{"formula": "InSbY3Al3N8", "sg": "Pm", "xc": "GGA-PBEsol", "remark": "doubtful", "direction-averaged hole mass mh (harmonic mean) [m0]": 1.451}
{"formula": "AlGa5P3As3", "sg": "Cm", "xc": "GGA-PBEsol", "average nearest-neighbor distance around Al (CN = 4) [Å]": 2.409, "average nearest-neighbor distance around Ga (CN = 4) [Å]": 2.404}
{"formula": "rhombohedral ordered TlCl₀.₅Br₀.₅", "sg": "R-3m", "xc": "DFT-LDA", "remark": "doubtful", "direction-averaged hole mass mh (harmonic mean) [m0]": 0.363}
{"formula": "rhombohedral Mg₂TiGeO₆", "sg": "R3", "case": "Si_Ge defect, 1 in every 4 substituted", "xc": "GGA-PBEsol", "calculated maximum bandgap in the neighbourhood of the Fermi energy [eV]": 3.309, "calculated electronic gap between occupied and empty levels [eV]": 3.309}